{"formula": "the gas-phase reaction HF + Si(OCH3)(OSiH3)3 → Si(OH)(OSiH3)3 + CH3F", "case": "second reactant: a molecular model of a methoxy group; surface modeled: silica", "xc": "ωB97M-V//ωB97X-D3(BJ)", "remark": "not checked against measurements", "enthalpy of activation at 298 K (singlet pathway, from separated reactants) [kJ/mol]": 252.1}
{"formula": "amorphous HfO₂ surface bearing 6.7 OH groups per nm²", "case": "reaction [C4H9S]* + Hf(MeCp)2Me2 → Me* + [C4H9S]Hf(MeCp)2Me (Hf(MeCp)2Me2 = dimethylbis(methylcyclopentadienyl)hafnium) at a full inhibitor layer of butanethiol (bound by BuSH + OH* → C4H9S* + H2O; 3.3 per nm²), less one molecule per cell,, 1.19 nm² cell, gas at 10 Pa", "xc": "transition-state theory on HSE06-D3(BJ)//r²SCAN+rVV10", "remark": "not checked against measurements; one patch of a glass that a learned potential made; with estimated vibrations", "log10 of the first-order rate constant for reaction of the adsorbed species, in s⁻¹, at 250 °C": -0.7}